## InGaZnO4 in a low-density amorphous state at 5.53 g/cm³, O atom (neighbours Ga at 1.86 Å (which has 4 O), Zn at 2.01 Å (3 O), Zn at 2.04 Å (4 O), In at 2.56 Å (6 O); 2.45 Å from the defect) at an O vacancy (charge +2; the missing O was bonded to 2 Ga and 2 Zn; nearest metals Zn at 2.1 Å, Ga at 2.3 Å, Ga at 2.4 Å, Zn at 2.4 Å and Ga at 2.9 Å), 1 eV broadening, energy scale calibrated to ZnO's measured peak
r²SCAN with half a core hole results
remark: not checked against measurements; a learned potential made the glass
peak cross-section of the O K-edge absorption (1st of 3 peaks): 1.18 Mb
peak cross-section of the O K-edge absorption (2nd of 3 peaks): 0.76 Mb
peak cross-section of the O K-edge absorption (3rd of 3 peaks): 0.51 Mb